When tetragonal Ag2SrAs2(100) [P4/nmm] (film thickness 8.8 Å) is calculated with DFT-PBEsol, the electronic density of states near the Fermi level (within about 0.2 eV) is 0.432 states/eV per atom.
When monoclinic Fe4Cr(100) [C2/m] (film thickness 17.2 Å) is calculated with DFT-PBE (remark: doubtful), the electronic density of states near the Fermi level (within about 0.2 eV) is 0.820 states/eV per atom, the spin polarization P close to the Fermi level is 18.28 % and the largest local magnetic moment (spin contribution) is 2.638 μ_B.
We ran DFT (LDA) on a (001)-oriented film of hafnium(IV) carbide (~12 Å thick, outermost Hf replaced by Zr) and found that its electronic density of states near the Fermi level (within about 0.2 eV) is 0.161 states/eV per atom.
We ran PBE+D3(BJ) on monoclinic TaBiS2Se2 [Cm] and found that its electronic density of states near the Fermi level (within about 0.2 eV) is 0.258 states/eV per atom.
When monoclinic PtHfS2Te2 [Pm] is calculated with rev-vdW-DF2, the electronic density of states near the Fermi level (within about 0.2 eV) is 0.108 states/eV per atom.
We ran DFT-PBEsol on orthorhombic Fe3Mn2(010) [Fmmm] (film thickness 7.8 Å) and found that its electronic density of states near the Fermi level (within about 0.2 eV) is 1.390 states/eV per atom, its spin polarization P close to the Fermi level is 27.05 % and its largest local magnetic moment (spin contribution) is 2.431 μ_B.
When the (110) surface of rock-salt TiC [Fm-3m] (7.6 Å film) is calculated with DFT-PBEsol, the electronic density of states near the Fermi level (within about 0.2 eV) is 0.427 states/eV per atom.
We ran DFT (LDA) on a (001)-oriented film of Al3Ru2 (approximately 7 Å thick) (remark: doubtful) and found that its electronic density of states near the Fermi level (within about 0.2 eV) is 0.217 states/eV per atom.